compound; case; method; remark; indium-115 quadrupolar coupling C_Q [MHz]
a-InGaZnO₄ (cooling rate 270 K/ps); In atom (bonded to 5 O at 2.03 to 2.27 Å), defect-free, quenched sample 6; r²SCAN with semicore states; "such values missed their lab check, which had only other elements; a learned potential made the glass"; -264
amorphous InGaZnO_x (In/Ga/Zn molar ratio 3/1/1); In atom (bonded to 7 O at 2.06 to 2.44 Å), defect-free, quenched sample 1; r²SCAN with semicore states; "such values missed their lab check, which had only other elements; a learned potential made the glass"; -358